Calculated properties

r2SCAN gives tetragonal TmFe2Si2 (I4/mmm) a NN Si–Si separation of 2.35 angstrom, a distance between the nearest iron and silicon atoms of 2.38 angstrom and a distance between the nearest thulium and silicon atoms of 2.94 angstrom.
r2SCAN predicts that CsK2Yb(PO4)2 (P-3m1) has an electron effective mass m_n* (density of states) of 8.8 m₀, a conduction band effective density of states N_c at room temperature of 6.5e+20 cm^-3, a CB1–CB2 separation within the CBM spin channel of 4.80 eV, a separation between E_c↑ and E_c↓ of 4.80 eV, a hole effective mass m_h* of 9.9 m₀ and a hole density-of-states effective mass of 9.9 m₀.
r2SCAN+rVV10 predicts that Ba2FeSe3 (Pnma) has a c-axis hole effective mass of 5.6 m₀, an a-axis hole mass m_h,a of 12 m₀ and an effective hole mass parallel to b of 15 m₀.
r2SCAN gives orthorhombic La2Pt3Al4Si2 (Cmmm) a calculated E_gap with SO coupling of 0.00 eV.
r2SCAN+rVV10 predicts that rhombohedral Sr4S3 (R-3m) has a ΔH_f of -2.09 eV/atom.
r2SCAN predicts that monoclinic Sc2Pd3Zn2 (C2/m) has an absolute value of eQV_zz/h at the zinc nucleus of 14.4 MHz and a Zn NQR frequency ν_NQR (highest line) of 3.93 MHz.
r2SCAN gives orthorhombic Zr2NiIr (Amm2) a 450 nm reflectance of 50 %, a 550 nm reflectance of 54 %, a 633 nm reflectance of 57 % and a 650 nm reflectance of 57 %.
r2SCAN gives MnFeSi2 (P21) a bulk modulus of 193 GPa.
r2SCAN+U shifted to the HSE06 gap predicts that rhombohedral MnTiF6 (R-3) has a RI at 589 nm (polarization ⊥ c) of 1.61 and a c-axis refractive index at 589 nm of 1.62.
r2SCAN predicts that hexagonal SrMg3Au2 (P6/mmm) has a bulk modulus of 56 GPa.
r2SCAN predicts that cubic Hf6Rh7Al16 (Fm-3m) has an interband part of Im ε(ω) at a photon energy of 3 eV of 14 and an interband part of Im ε(ω) at a photon energy of 5 eV of 9.8.
r2SCAN gives trigonal Sc2Pd3Cu (P-3m1) an unscreened plasma energy of the conduction electrons of 4.61 eV, a lowest volume plasmon energy E_p of 10.36 eV, a plasmonic quality factor −ε_1/ε_2 at 633 nm of 0.10, a total solar absorptance of an opaque surface of 38 %, a fraction of daylight transmitted by a 10-nm-thick film of 40 % and an energy width ΔE of the hyperbolic window of 0.00 eV.